According to rev-vdW-DF2 on r²SCAN+rVV10 geometries, the reaction Si-OH + H2S → Si-SH + H2O of one molecule with one Si-OH bond in amorphous SiO2 with one OH group to six Si (modelled as Si36O75H6) (at one 1.61 Å bond picked for a low transition state, with the attacked Si bonded to 4 O, and the leaving O to 1 H and 1 Si at an angle of 119° to the bond) (remark: not checked against measurements; the glass is a bond-switching model) has a pre-reaction complex (PRC) formation energy from the free gas molecule and the empty glass host of -0.46 eV. At the HSE06 level, lanthanum incorporated on the magnesium sublattice in ordered Mg0.75Cd0.25Te in P-43m, no. 215 (ordered alloy) (remark: this charge state isn't settled) shows a r_min(La–Te), charge state q = +1 of 3.08 angstrom, a La displacement from the ideal lattice site, charge state +1 of 0.03 angstrom, a r_min(La–Te), charge state q = -1 of 3.09 angstrom and a La displacement from the ideal lattice site, charge state -1 of 0.26 angstrom. According to HSE06, a gold interstitial defect in GaN (0 charge state, S = 1/2, symmetry close to C1) has a summed spin population Σρ(Au) of 0.01 electrons, a summed spin population Σρ(Ga) of 0.52 electrons and a summed spin population Σρ(N) of 0.47 electrons. According to PBEsol, Pd substituting for Cu at the Σ5 (310)[001] symmetric tilt grain boundary in θ-CuAl2 (1 solute atom per 0.91 nm²) (remark: not checked against measurements) has a min E_seg vs. substitutional solute in bulk CuAl2 (E_seg < 0: segregation favored) of -0.05 eV.